Calculated properties

Q: What does rev-vdW-DF2 give for ZrGeO4 (zirconium germanate) (#65)?
A: The calculated minimum direct band gap is 1.383 eV.

Q: What does PBEsol give for KSn2AsF2 (#187) (2 GPa)?
A: The volume is 21 A^3/atom.

Q: What does PBE give for K2NaCl3 (#164) ((0001) in-plane biaxial strain of -2.4%)?
A: The unit cell dimension a is 4.225 angstrom, the c-axis lattice parameter is 10.93 angstrom, the mass per unit volume is 2.040 g/cm³, the mean nearest-neighbor separation is 3.011 angstrom, the d_min(K–first shell) is 3.118 angstrom and the maximum first-shell bond length around potassium is 3.121 angstrom.

Task: estimate the PW91 result for ordered Ta0.25Nb0.75 (#225) ((001) in-plane biaxial strain of -2%).
Answer: density of states within about 0.2 eV of the Fermi energy 1.408 states/eV per atom and average band velocity magnitude at E_F 5.362 10⁵ m/s